Computed values

We ran HSE06-D3(BJ)//r2SCAN+rVV10 on the etch step (*O)3Si(OH) + HF(g) + NH3(g) → (*O)3SiF + H2O(g) + NH3(g) (HF replacing OH, with NH3 as the proton's relay) on amorphous SiO2 surface with an OH density of 4.1 nm⁻² (initial first coordination shell of one Si: four O neighbors at 1.60, 1.63, 1.64, 1.64 Å, in-plane cell area 1.45 nm²) (remark: not checked against measurements; a proton is already shared or passed in the adsorbed state; one patch of a glass that a learned potential made; one site of one small amorphous model; the surface is metastable, as it has a lower form) and found that its co-adsorption energy of both molecules before reaction (negative if bound) is -1.76 eV.

When the etch step (*N)2(*NH)Si(NH2) + HF(g) + MeOH(g) → (*N)2(*NH)SiF + CH3OH(g) + NH3(g) (HF replacing NH2, with MeOH as the proton's relay) on β-Si3N4(0001) with 6.0 × 10^14 cm⁻² NH2 and 6.0 × 10^14 cm⁻² NH (1.50 nm² surface cell) is calculated with ωB97M-V//r2SCAN+rVV10 with a CCSD(T) cluster correction (remark: not checked against measurements; a proton is already shared or passed in the adsorbed state; other bonds change too), the co-adsorption energy of both molecules before reaction (negative if bound) is -1.24 eV.